Relaxed structures from a DFT study of the aqueous cleavage of the Al-Sb bond of AlCl2(H2O)-SbH2 (a cluster model of AlSb) by acid hydrolysis with H3O⁺; 3 further explicit waters, hydrolysis

They can include metastable forms and fragments. Learned potentials proposed many of the starting structures.

The reactants' complex (1 Al, 2 Cl, 13 H, 5 O and 1 Sb atoms, charge +1, singlet), relaxed in B3LYP-D4 in a continuum of water:
22
pbc="F F F"
O -1.963 -0.739 0.608
Al 0.692 2.157 0.04
Cl -1.456 2.256 -0.47
Cl 1.777 3.223 -1.51
Sb 1.174 2.891 2.542
O -1.605 -2.07 -1.444
O 1.172 0.396 -0.226
O 0.569 -0.783 -2.49
O 0.321 -1.031 1.851
H -1.839 -1.32 -0.295
H -1.941 0.209 0.339
H 0.223 1.59 3.153
H 2.598 1.926 2.598
H -1.134 -0.888 1.17
H -2.362 -2.036 -2.051
H -0.847 -1.647 -1.921
H 0.957 -0.232 0.522
H 0.982 -0.068 -1.102
H 0.348 -0.125 -3.171
H 1.266 -1.335 -2.882
H 0.621 -1.917 2.11
H 0.446 -0.455 2.628

The products' complex (1 Al, 2 Cl, 13 H, 5 O and 1 Sb atoms, charge +1, singlet), relaxed in B3LYP-D4 in a continuum of water:
22
pbc="F F F"
O 0.753 -0.766 -0.552
Al 2.11 0.241 0.025
Cl 2.656 -0.383 1.996
Cl 3.762 0.167 -1.337
Sb -1.979 -0.117 1.693
O 0.06 -3.056 0.319
O -0.818 2.437 -0.903
O -1.079 0.052 -2.224
O 1.399 1.893 0.036
H 0.506 -1.697 -0.194
H 0.062 -0.469 -1.225
H -0.729 0.936 2.217
H -2.928 0.254 3.081
H -1.481 2.454 -0.192
H -0.393 -2.915 1.168
H -1.253 -1.448 2.508
H -1.038 1.638 -1.443
H 0.429 2.147 -0.352
H -0.86 0.001 -3.169
H -1.922 -0.419 -2.122
H 1.935 2.695 0.145
H 0.807 -3.643 0.524

An intermediate (1 Al, 2 Cl, 13 H, 5 O and 1 Sb atoms, charge +1, singlet), relaxed in B3LYP-D4 in a continuum of water:
22
pbc="F F F"
O -0.417 -1.524 0.814
Al -0.105 -1.075 -1.039
Cl -1.268 -2.813 -1.674
Cl 0.692 -0.47 -3.061
Sb 2.587 -1.292 -0.297
O 0.456 0.118 2.679
O -1.211 2.394 -2.584
O -0.978 0.502 -0.802
O -1.638 1.514 1.476
H -1.325 -1.772 1.062
H -0.06 -0.932 1.547
H 3.499 0.128 -0.396
H 3.548 -2.28 -1.275
H 0.474 -0.218 3.59
H 3.096 -1.832 1.224
H 1.35 0.456 2.508
H -0.762 2.133 -3.405
H -2.133 2.552 -2.844
H -1.073 1.217 -1.51
H -1.285 0.872 0.096
H -0.959 1.123 2.069
H -2.49 1.2 1.819

An intermediate (1 Al, 2 Cl, 13 H, 5 O and 1 Sb atoms, charge +1, singlet), relaxed in B3LYP-D4 in a continuum of water:
22
pbc="F F F"
O 1.527 0.1 2.773
Al 0.448 -0.694 1.39
Cl 1.745 -2.52 1.222
Cl -1.108 -1.646 2.718
Sb -1.265 -1.767 -0.977
O 0.704 0.943 -2.353
O 1.51 0.172 0.043
O -1.104 2.272 -0.787
O -0.637 0.853 1.291
H 1.883 -0.442 3.497
H 1.234 0.944 3.161
H -2.818 -1.128 -1.283
H -1.783 -3.393 -0.97
H 0.39 0.218 -2.919
H 1.371 1.419 -2.874
H -2.021 2.147 -1.078
H 1.169 0.445 -0.863
H 2.379 -0.236 -0.106
H -0.794 -1.779 -2.62
H -0.546 1.872 -1.493
H -1.473 0.804 1.782
H -0.811 1.413 0.447

The products' complex (1 Al, 2 Cl, 13 H, 5 O and 1 Sb atoms, charge +1, singlet), relaxed in B3LYP-D4 in a continuum of water:
22
pbc="F F F"
O -1.021 1.536 -1.285
Al -0.368 1.272 0.535
Cl -2.126 2.499 1.292
Cl 0.696 0.99 2.512
Sb 0.656 -3.146 1.62
O -1.464 -0.342 0.697
O 0.981 0.163 -0.324
O -0.065 -0.527 -2.683
O 0.756 2.84 0.18
H -0.833 0.828 -1.958
H -1.951 1.798 -1.377
H 1.205 -3.434 3.217
H 1.004 -4.749 1.123
H 0.41 -0.414 -3.522
H -1.025 -1.197 0.897
H -0.587 -1.341 -2.779
H 1.466 -0.478 0.221
H 0.764 -0.271 -1.191
H 2.196 -2.576 1.117
H -2.245 -0.285 1.275
H 0.472 3.473 -0.502
H 1.08 3.36 0.935
